First-principles data

[GGA-PBEsol] Pt2PdSi4 (space group R-3m), neutral Si interstitial, 28-atom cell: density of states within about 0.4 eV of the Fermi level = 0.285 states/eV per atom
[TM] Mg4La2IrCu (space group Amm2): density of states within about 0.4 eV of the Fermi level = 0.603 states/eV per atom
[r²SCAN] hcp Ag (space group P63/mmc): density of states within about 0.4 eV of the Fermi level = 0.268 states/eV per atom
[r²SCAN] OsRuRh8 (space group P2/m): density of states within about 0.4 eV of the Fermi level = 1.158 states/eV per atom, shear modulus (Hill average) = 177.8 GPa, Young's modulus (Hill average) = 445.4 GPa, energy of mixing from RuRh4 and OsRh4 in the R-3m structure = -1.919 meV/atom, Poisson's ratio (Hill average) = 0.252, longitudinal speed of sound in a polycrystal = 6.311 km/s
[HSE03] Ge5Te6 (space group C2/m), Sb substituting for Ge (site 1 of 3), 1 in 15: density of states within about 0.4 eV of the Fermi level = 0.457 states/eV per atom
[r²SCAN] Pd3Ag2Sb (space group P2/m): density of states within about 0.4 eV of the Fermi level = 0.365 states/eV per atom
[HSE] Y2FeC4 (space group Ibam): density of states within about 0.4 eV of the Fermi level = 0.076 states/eV per atom
[HSE12] Ir3PtNi4Si8 (space group Pm), neutral silicon vacancy (site 6 of 8), 32-atom simulation cell: density of states within about 0.4 eV of the Fermi level = 0.194 states/eV per atom
[r²SCAN+D3(BJ)] Ta2Nb2MoSe10 (space group Cm): density of states within about 0.4 eV of the Fermi level = 0.555 states/eV per atom
[BEEF-vdW] Zr3Pd3Zn2Al (space group Cm): density of states within about 0.4 eV of the Fermi level = 0.718 states/eV per atom
[r²SCAN] Ba2Ga3Al4Ge (space group P-4m2), neutral Ga interstitial, 40-atom cell: density of states within about 0.4 eV of the Fermi level = 0.268 states/eV per atom
[r²SCAN] RbIn4 (space group I4/mmm), neutral In vacancy (4-fold site), 25-atom cell: density of states within about 0.4 eV of the Fermi level = 0.371 states/eV per atom
[LDA] ZrTi2NbN4 (space group P4mm): density of states within about 0.4 eV of the Fermi level = 0.436 states/eV per atom
[rev-vdW-DF2] Pt4SSe3Te4 (space group Pm), neutral Se vacancy (site 2 of 3), 24-atom cell: density of states within about 0.4 eV of the Fermi level = 0.383 states/eV per atom
[SCAN] BaPtN (space group P42/mmc): density of states within about 0.4 eV of the Fermi level = 0.283 states/eV per atom
[GGA-PBEsol] YSi3 (space group I4/mmm): density of states within about 0.4 eV of the Fermi level = 0.371 states/eV per atom
[r²SCAN] PtAuAg2 (space group Pmm2), neutral silver vacancy (next to 6 Ag, 4 Au and 2 Pt), 32-atom simulation cell: density of states within about 0.4 eV of the Fermi level = 0.359 states/eV per atom
[SCAN+rVV10] EuMg2Sb2 (space group P-3m1), As substituting for Sb, 25% As: density of states within about 0.4 eV of the Fermi level = 1.240 states/eV per atom, spin polarisation near the Fermi level = 99.34 %, net spin moment of the cell = 14 μB, largest spin moment on one atom = 6.649 μB
[r²SCAN] TiMoNi2Al4 (space group Pmm2), neutral Mo vacancy, 32-atom cell: density of states within about 0.4 eV of the Fermi level = 0.572 states/eV per atom, spin polarisation near the Fermi level = 10.93 %, net spin moment of the cell = 2.875 μB, largest spin moment on one atom = 0.359 μB
[GAM] CuIn5 (space group I4/mcm): density of states within about 0.4 eV of the Fermi level = 0.371 states/eV per atom
[vdW-DF-C09] D022 VAl3: density of states within about 0.4 eV of the Fermi level = 0.289 states/eV per atom
[HSE12] Hf3Fe2In3 (space group P31m): density of states within about 0.4 eV of the Fermi level = 0.499 states/eV per atom
[r²SCAN] ordered Sr0.75Ca0.25Al2 (space group Cm), neutral aluminum vacancy (site 1 of 4), 36-atom simulation cell: density of states within about 0.4 eV of the Fermi level = 0.469 states/eV per atom
[HSE] Ni3AgCoCuSn2 (space group Pm): density of states within about 0.4 eV of the Fermi level = 0.346 states/eV per atom, spin polarisation near the Fermi level = -9.06 %, largest spin moment on one atom = 1.937 μB